Within DFT-r2SCAN, Hf2ZnGe in P21/m is found to have a number of electrons in occupied 5d states per Hf atom of 3.3, a Hf 5d-band center vs. E_F (occupied states) of -1.96 eV, a number of electrons in occupied 3d states per Zn atom of 9.9, a Zn 3d-band center vs. E_F (occupied states) of -7.50 eV, a number of electrons in occupied 4s states per Ge atom of 1.3 and a Ge 4s-band center vs. E_F (occupied states) of -9.33 eV.